DFT results

orthorhombic Ag2GeSeTe2 in #36 by PET-OMAD-S (machine-learned potential) -> K0 45 GPa
tetragonal Mg2GeSiAs4 in #82 by MACE-MPA-0+D3(BJ) (machine-learned potential) -> K0 66 GPa
tetragonal RbKH2I4 in #97 by DFT-PBEsol -> K0 10 GPa
Sc3Cu2Zn in P4/mmm by PET-OMat-S (machine-learned potential) -> K0 79 GPa
trigonal magnesium mercury telluride (MgHgTe2) in #156 by DFT-PBEsol -> K0 39 GPa
orthorhombic Ti3B3N in #63 by DFT-PBEsol -> K0 252 GPa
MgZr2In in I4/mmm by DFT-PBEsol -> K0 88 GPa
SrEu3Mg4Bi8 in Amm2 by DFT-PBEsol -> K0 37 GPa
CsRbScAgF6 in R3 by DFT-PBEsol -> K0 49 GPa
monoclinic Cd2Zn4SSe5 in #8 by Stillinger-Weber (force field) -> K0 65 GPa
tetragonal intermetallic BaCaBi in #129 by hybrid DFT (HSE06) -> K0 22 GPa
monoclinic La3Y3P2As4 in #5 by PET-OMat-S (machine-learned potential) -> K0 70 GPa